Computed values

solid Co(C8H15N2O)2 (C8H15N2O has SMILES CC([O-])=C(C)N=NC(C)(C)C) (crystal of discrete molecules, P21212, 6 f.u. per primitive cell) was studied in r2SCAN+rVV10//rev-vdW-DF2 (remark: the same calculation in rev-vdW-DF2 missed its lab check on differences between like compounds), where its E_sub (no ZPE or thermal corrections) equals 136.3 kJ/mol and its sublimation enthalpy at 298 K, estimated as the static lattice energy magnitude minus 2RT equals 131.4 kJ/mol.
solid Cr(tBu-dad)2 (crystalline molecular solid, P1̄ symmetry, primitive-cell Z = 4) was studied in r2SCAN-D4//rev-vdW-DF2 (remark: the same calculation in rev-vdW-DF2 missed its lab check on differences between like compounds), where its E_sub (no ZPE or thermal corrections) equals 113.5 kJ/mol, its sublimation enthalpy at 298 K, estimated as the static lattice energy magnitude minus 2RT equals 108.5 kJ/mol and its D4 dispersion contribution to the static sublimation energy equals 83.0 kJ/mol.